{"compound": "ThSi2-type Si2Y", "space_group": "I4_1/amd", "method": "DFT-PBEsol", "electron-phonon resistivity at 300 K [μΩ cm]": 27.0, "experimental value": "Si2Y (phase not stated): resistivity 69 μΩ cm (298 K)"}
{"compound": "Ir3Mg2Sb", "space_group": "P-3m1", "method": "DFT-PBEsol", "electron-phonon resistivity at 300 K [μΩ cm]": 23.0}
{"compound": "HfInPtRh", "space_group": "I-4m2", "method": "DFT-PBEsol", "electron-phonon resistivity at 300 K [μΩ cm]": 28.1}
{"compound": "MoPt4", "space_group": "I4/m", "method": "DFT-r2SCAN", "electron-phonon resistivity at 300 K [μΩ cm]": 27.5}